crystal, space group, theory, result
Os2SrF11, #140, DFT (r2SCAN), enthalpy of formation -2.4 eV atom⁻¹
Zn2Pt7Sr3, #166, DFT (r2SCAN), perceptual lightness L* 81; color coordinate a* 1; b* 3; C* 3